DFT results

Calculations on the (001) surface of K2MgH2F2 (space group I4/mmm) (13.3 Å film) with DFT-PBEsol yield a surface energy of 0.14 J/m2. Calculations on Ga4SeS3 (space group Cm) with r²SCAN+D3(BJ) yield a volume of 22.3 Å³/atom. With DFT-PBEsol, we obtain for an iron atom occupying a manganese lattice site (FeMn) in CaMnAsBi (space group I-4m2, no. 119) (1 in every 10, with +3% equibiaxial strain parallel to (001) in the ordered crystal's frame) (remark: doubtful) a net spin moment of the cell of 0.218 μB and a largest spin moment on one atom of 3.368 μB. Calculations on 1T-HfS2 (space group P-3m1) with DFT (LDA) yield a theoretical smallest direct gap of 1.632 eV. With DFT-r2SCAN, we obtain for a tungsten atom occupying a tantalum lattice site (WTa) in ZrTaC2 (space group R-3m, no. 166) (doped with 25% tungsten) a density of states within about 0.4 eV of the Fermi level of 0.283 states/eV per atom. Calculations on CdZnNCl (space group R3m, no. 160) with DFT-PBEsol yield a lowest optical phonon at the zone centre (negative if imaginary) of 50.95 cm⁻¹. Calculations on the (001) surface of bcc Fe (space group Im-3m) (10.1 Å film) with DFT-PBE yield a density of states within about 0.2 eV of the Fermi level of 1.176 states/eV per atom, a spin polarisation near the Fermi level of -8.66 % and a largest spin moment on one atom of 2.891 μB. Calculations on a phosphorus atom occupying a germanium lattice site (PGe) in ordered Ge0.25Si0.75 (space group P3m1, no. 156) (-1.5% (0001) epitaxial strain, dopant fraction 1/9) with DFT-r2SCAN (remark: doubtful) yield a theoretical widest gap near the Fermi level of 0.565 eV and a theoretical gap between filled and empty levels of 0.000 eV. Calculations on a sheet of BiSbSeTe2 (space group R3m) (1 layer) with PBE+D3(BJ) yield a mean electron mass of 0.10 m_e. With HSE06@PBE, we obtain for the (100) In2AlN3 surface (space group Cmc2_1, no. 36) (slab thickness = 10.2 Å) an ionization energy of 6.04 eV. Calculations on InGaAlSb3 (space group Pm, no. 6) with DFT-r2SCAN yield a volume of 31.1 Å³/atom. With DFT-PBE, we obtain for CuPt-ordered Ga0.5Al0.5As (space group R3m, no. 160) a volume of 23.8 Å³/atom. Calculations on a neutral magnesium-on-zinc antisite (MgZn) in ordered Mg0.25Zn0.75O (space group Pm-3m, no. 221) (supercell size: 32 atoms, reference: pure elements) with DFT-PBE yield a defect formation energy of -2.84 eV. With DFT-PBE, we obtain for a sheet of Ge3AsP2 a theoretical band gap of 1.52 eV. Calculations on a sheet of PbSn2O3 (space group P21/m) (2 layers) with rev-vdW-DF2 yield an ionization energy of 4.64 eV. Calculations on NaBaIn3P4 (space group P-43m, no. 215) with DFT-PBE yield a volume of 29.9 Å³/atom. Calculations on a titanium atom occupying an yttrium lattice site (TiY) in YRu3AlSi (space group P-6m2, no. 187) (on 1 of 6 sublattice sites) with DFT-PBEsol yield a substitution energy of 2.03 eV. Calculations on Ti substituting for Nb in LuNbSe4 (space group P-6m2) (under -1% of biaxial strain in the (0001) plane, 1 in 4) with vdW-DF-cx (remark: doubtful: it includes the strain energy of another functional's geometry) yield a substitution energy of -0.31 eV. Calculations on the (110) fcc Ni surface (slab thickness = 3.7 Å) with DFT-PBE yield a work function of 4.43 eV. When it is measured, the work function is 5.04 eV (fcc, single crystal, (110) face, photoemission). Calculations on ordered YSc2In0.5Ga0.5N4 (space group Pm, no. 6) with PET-OMAD-S+D3(BJ) (machine-learned potential) yield a shear modulus (Hill average) of 116.3 GPa, a Young's modulus (Hill average) of 291.2 GPa, a highest zone-centre vibration of the computed cell of 651.4 cm⁻¹, an energy of mixing from YSc2InN4 and YSc2GaN4 in the R3m structure of 8.743 meV/atom, a Poisson's ratio (Hill average) of 0.252 and a longitudinal speed of sound in a polycrystal of 7.737 km/s. With DFT-PBEsol, we obtain for Sc substituting for Ti in TiTaAl6 (space group Cmmm) (1 in 4) a density of states within about 0.4 eV of the Fermi level of 0.326 states/eV per atom. Calculations on Al2InGa3N6 (space group P31m, no. 157) with AM05 (remark: doubtful: it includes the strain energy of another functional's geometry) yield an energy of formation of -0.83 eV/atom. Calculations on a neutral interstitial hydrogen atom (H_i) in PbSiGe2 (space group R3m, no. 160) (28-site supercell) with DFT-r2SCAN yield a density of states within about 0.4 eV of the Fermi level of 0.195 states/eV per atom. Calculations on a neutral Fe vacancy in FeCo2NiB2 (space group Cm) (36-atom cell, from the pure elements) with DFT-PBEsol yield a defect formation energy of 1.84 eV. Calculations on a nickel atom occupying a platinum lattice site (NiPt) (next to 11 Pt and 1 Ti) in TiPt8 (space group I4/mmm, no. 139) (doped with 12.5% nickel) with DFT-PBEsol yield a lattice constant a of 8.228 Å, a lattice constant c of 3.841 Å, a mean distance from the doped site to its 12 nearest neighbours of 2.722 Å and a change in volume per atom of -2.938 %. With DFT-PBE, we obtain for a nitrogen atom occupying a carbon lattice site (NC) in WMoCSi (space group Pmm2, no. 25) (doped with 12.5% nitrogen, biaxially strained by +0.5% in the ordered crystal's own (100) plane) a lattice constant a of 2.928 Å, a lattice constant b of 3.075 Å, a lattice constant c of 5.801 Å, a mean distance from the doped site to its 6 nearest neighbours of 2.236 Å and a change in volume per atom of -0.207 %. Calculations on the (010) TaNb2N3 surface (space group Amm2, no. 38) (slab thickness = 5.9 Å) with DFT-r2SCAN yield a work function of 4.25 eV. Calculations on the (110) AgO4I surface (space group I-42m, no. 121) (slab thickness = 14.7 Å) with HSE06@PBE yield an electron affinity of 6.01 eV. With DFT-PBEsol, we obtain for the (001) ZrAgGe surface (space group I4/mmm, no. 139) (slab thickness = 21.5 Å) a work function of 3.60 eV. With DFT-PBEsol, we obtain for a neutral aluminum-on-nickel antisite (AlNi) in RuCoNiAl (space group F-43m, no. 216) (supercell size: 32 atoms, reference: pure elements) a defect formation energy of -1.90 eV. With DFT-r2SCAN, we obtain for the (110) surface of RhTaO4 (space group I41md) (7.1 Å film) an ionization energy of 6.85 eV. With DFT-r2SCAN, we obtain for C substituting for N (next to 4 Hf and 2 Zr) in HfZr2N3 (space group I4/mmm) (6.67% C) a lattice constant a of 3.230 Å, a lattice constant c of 13.74 Å, a mean distance from the doped site to its 6 nearest neighbours of 2.281 Å and a change in volume per atom of 0.492 %.